First-principles data

With MS1, we obtain for the (100) surface of SrScSn (space group P4/nmm) (11.9 Å film) a work function Φ of 3.21 eV.
With PBEsol, we obtain for substitutional Si on the Ge site (site 2 of 3) in orthorhombic Sr₂Pd₃InGe₄ (space group C222) (1/12 substitution) a mean density of states in a window of roughly ±0.4 eV centred on EF of 0.417 states/eV per atom.
With PBEsol, we obtain for a (010)-oriented slab of La₅RuSn₂ (slab thickness of about 12 Å, indexed in the ordered cell, La atoms nearest the surface replaced with Y) an average nearest-neighbor distance of 2.930 angstrom, a thickness d from the bottommost to the topmost atom of 10.66 angstrom and a substituent–host nearest-neighbor distance in the film of 2.658 angstrom.
Calculations on Ni substituting for Mn in Y2MnPt3Si4 (space group P-4m2) (1 in 4) with HSE12s yield a mean density of states in a window of roughly ±0.4 eV centred on EF of 0.302 states/eV per atom, a spin polarization P close to the Fermi level of -2.95 %, a total spin moment per cell of 13.38 Bohr magnetons and a highest spin magnetic moment among all atomic sites of 4.261 Bohr magnetons.